First-principles data

| Crystal | Space group | System | experiment | Method | Remark | Result |
|---|---|---|---|---|---|---|
| AlGaIn6P8 | R3m, #160 | - | - | r2SCAN meta-GGA | - | lattice parameter along the a axis 4.097 Å; c-axis lattice parameter 80.49 Å; mass density 4.399 g/cm³; average nearest-neighbor distance 2.480 Å |
| ThTeF2 | Pmmn, #59 | - | - | HSE06 hybrid DFT | - | lattice parameter along the a axis 4.191 Å; b lattice parameter 5.787 Å; c-axis lattice parameter 6.383 Å; mass density 8.529 g/cm³; average nearest-neighbor distance 2.653 Å; distance from tellurium to the closest atom in its first coordination shell 3.223 Å |
| SnBe2GeAs4 | I-4, #82 | +2% biaxial strain in the (001) plane | - | HSE06 hybrid DFT | - | lattice parameter along the a axis 5.610 Å; c-axis lattice parameter 10.90 Å; mass density 4.929 g/cm³; average nearest-neighbor distance 2.344 Å; distance from tin to the closest atom in its first coordination shell 2.606 Å; maximum distance from Sn to its first-shell neighbors 2.606 Å |
| AlGaInPAs2 | Cm, #8 | - | - | r2SCAN meta-GGA | - | lattice parameter along the a axis 13.45 Å; b lattice parameter 4.063 Å; c-axis lattice parameter 5.757 Å; mass density 4.584 g/cm³; average nearest-neighbor distance 2.426 Å; Ga–neighbour distance averaged over the 4 closest atoms 2.439 Å |
| GaIn2N3 | P-3m1, #164 | - | - | DFT (PBEsol) | - | lattice parameter along the a axis 3.189 Å; c-axis lattice parameter 7.842 Å; mass density 8.206 g/cm³; average nearest-neighbor distance 2.234 Å; distance from nitrogen to the closest atom in its first coordination shell 2.176 Å; maximum distance from N to its first-shell neighbors 2.310 Å |
| HfZrC2 | P4/mmm | - | - | DFT (PBEsol) | - | lattice parameter along the a axis 3.280 Å; c-axis lattice parameter 4.637 Å; mass density 9.777 g/cm³; average nearest-neighbor distance 2.319 Å |
| Sn2HfF8 | C2/m | - | - | rVV10 | - | lattice parameter along the a axis 10.35 Å; b lattice parameter 7.686 Å; c-axis lattice parameter 4.983 Å; mass density 5.014 g/cm³; average nearest-neighbor distance 2.095 Å; β angle of the conventional unit cell 108.3 degrees |
| AlInAu2S2Se2 | C2, #5 | -1% biaxial strain in the (010) plane | - | r2SCAN meta-GGA | - | lattice parameter along the a axis 8.080 Å; mass density 6.361 g/cm³; average nearest-neighbor distance 2.360 Å; strain perpendicular to the (010) plane 1.209 % |
| CoPS | Pmn2_1, #31 | +1% uniaxial strain along [100] | unstrained CoPS (pyrite-type derivative, tetragonal): density = 5.08 g/cm³ (298 K, X-ray density) | HSE06 hybrid DFT | - | lattice parameter along the a axis 3.401 Å; b lattice parameter 4.403 Å; c-axis lattice parameter 5.373 Å; mass density 5.034 g/cm³; average nearest-neighbor distance 2.177 Å; distance from phosphorus to the closest atom in its first coordination shell 2.154 Å |
| AlCuCl4 | I-4, #82 | - | - | HSE06 hybrid DFT | doubtful: two programs disagree under PBEsol | lattice parameter along the a axis 5.737 Å |
| CuScO2 | C2/m, #12 | - | - | r2SCAN meta-GGA | - | lattice parameter along the a axis 5.584 Å; b lattice parameter 3.224 Å; c-axis lattice parameter 5.995 Å; mass density 4.547 g/cm³; average nearest-neighbor distance 1.902 Å; Sc–neighbour distance averaged over the 6 closest atoms 2.123 Å |
| TaAsO5 | P4/nmm | -3.6% uniaxial strain along [110] | - | r2SCAN meta-GGA | - | lattice parameter along the a axis 6.647 Å; c-axis lattice parameter 4.005 Å; mass density 6.312 g/cm³; average nearest-neighbor distance 1.712 Å; average strain perpendicular to the loading direction 1.304 % |
| Zn2Zr7HfMg2 | I4mm, #107 | +2% uniaxial strain along [001] | - | r2SCAN meta-GGA | - | lattice parameter along the a axis 4.516 Å; c-axis lattice parameter 25.69 Å; mass density 6.315 g/cm³; average nearest-neighbor distance 3.023 Å; distance from hafnium to the closest atom in its first coordination shell 2.896 Å; maximum distance from Hf to its first-shell neighbors 3.194 Å |
| In2Mg3O6 | R3m, #160 | - | - | HSE06 hybrid DFT | - | lattice parameter along the a axis 3.421 Å; c-axis lattice parameter 41.40 Å; mass density 4.732 g/cm³; average nearest-neighbor distance 1.999 Å |
| Ga4PAs2Sb | Amm2 | - | - | r2SCAN meta-GGA | - | lattice parameter along the a axis 4.053 Å; b lattice parameter 8.118 Å; c-axis lattice parameter 11.47 Å; mass density 5.116 g/cm³; average nearest-neighbor distance 2.434 Å |
| MoWS4 | P-6m2, #187 | +1.5% biaxial strain in the (0001) plane | - | r²SCAN+D3(BJ) | - | lattice parameter along the a axis 3.216 Å; c-axis lattice parameter 12.29 Å; mass density 6.153 g/cm³; average nearest-neighbor distance 2.414 Å; distance from sulfur to the closest atom in its first coordination shell 2.412 Å; maximum distance from S to its first-shell neighbors 2.416 Å |